Computed values

When gaseous CoHCl is calculated with ωB97X-D3(BJ), the permanent electric dipole moment (μ) is 1.79 D.
We ran transition-state theory on optB88-vdW//r2SCAN+rVV10 on the reaction [C4H9O3P]H* + Ru(EtCp)2 → [C4H9O3P]Ru(EtCp)* + EtCpH (Ru(EtCp)2 = bis(ethylcyclopentadienyl)ruthenium) at a full inhibitor layer of butylphosphonic acid (bound by BuPO3H2 → PC4H10O3* + ½ H2; 5.4 per nm²), less one molecule per cell, on Cu (111), bare (in-plane cell area 1.48 nm², pressure of the gas 10 Pa) (remark: not checked against measurements; no saddle was found; the products lie above the transition state; the reference layer relaxed to a lower form; with estimated vibrations) and found that its log₁₀ of the net reaction rate per surface site (s⁻¹) at 150 °C, side reactions ignored is -28.3, its log₁₀ of the net reaction rate per surface site (s⁻¹) at 250 °C, side reactions ignored is -22.8 and its log₁₀ of the net reaction rate per surface site (s⁻¹) at 350 °C, side reactions ignored is -18.9.